Calculated properties

[HSEsol] Bi1 O6 Y3 [#148]: calculated largest gap near EF = 3.767 eV, calculated highest occupied to lowest unoccupied eigenvalue gap = 3.767 eV
[HISS] La1 P2 Rh2 [#129]: average DOS within approximately ±0.2 eV of the Fermi level = 0.286 states/eV per atom
[rVV10] As1 Co1 O4 [#12], nanosheet, 2-layer stack: electron effective mass m* = 0.84 mₑ
[DFT (PBEsol)] Hf1 Ni1 Pd1 [#107], (110) facet, 6.9 Å thick film: work function φ = 4.36 eV
[r2SCAN meta-GGA] Ba1 Pd1 Zn2 [#63], (110) facet, 11.8 Å thick film: average DOS within approximately ±0.2 eV of the Fermi level = 0.467 states/eV per atom
[BLYP] Bi2 O7 Sr2 [#74], Y on the Sr site (Y_Sr) (site 1 of 2), substituted fraction x = 1/8 (remark: doubtful: it includes the strain energy of another functional's geometry): substitution energy = -3.09 eV
[BEEF-vdW] Hf2Ni9Sn [P4/mmm], neutral Ni vacancy (site 3 of 4), 48-atom cell, from the pure elements (remark: doubtful: it includes the strain energy of another functional's geometry): defect formation enthalpy ΔHf = 1.74 eV
[r²SCAN+rVV10] Fe2 Si3 [#164], Al on the Fe site (Al_Fe), substituted fraction x = 1/18: average DOS within approximately ±0.4 eV of the Fermi level = 0.499 states/eV per atom